crystal; system; theory; remark; result
O vacancy in low-density a-InGaZnO₄ (density 4.75 g/cm³); E_F at the CBM, referenced to ½O₂; r2SCAN; "a learned potential made the glass; not checked against measurements"; σ(E_f,min + E_m,LR) over samples, q = +2 0.19 eV
gas-phase reaction HN(CH3)2 + SiF(OSiH3)3 → HF + Si(OSiH3)3(N(CH3)2); "second reactant: a molecular model of a fluoride; surface modeled: silica"; transition-state theory with Eckart tunneling on PW6B95-D3(BJ)//ωB97X-D3(BJ); not checked against measurements; "log₁₀[k_∞(100 °C)/(cm³ molec⁻¹ s⁻¹)] -25.1; log₁₀[k_∞(200 °C)/(cm³ molec⁻¹ s⁻¹)] -23.2; log₁₀[k_∞(300 °C)/(cm³ molec⁻¹ s⁻¹)] -21.9; log₁₀[k_∞(400 °C)/(cm³ molec⁻¹ s⁻¹)] -20.9"